rhombohedral Ga2O3(0001) grown on α-W(111) by r2SCAN+rVV10 (remark: an idealized interface; this method failed its lab check) => reciprocal of the frozen-ion interface capacitance per unit area -1.0 m²/F, interface contribution to EOT (frozen ions) -0.3 Å